[optB88-vdW on rev-vdW-DF2 geometries] bare (100) surface of TiN, ordered monolayer of the carboxylic acid C7HF5O2 (R-COOH → RCOO* + ½ H2, R = pentafluorophenyl), 3.74 molecules per nm², 2 per cell (remark: this kind of calculation missed its lab check; such changes were mostly too negative; noisy by about 0.05 eV): work function difference (coated minus uncoated) = 1.75 eV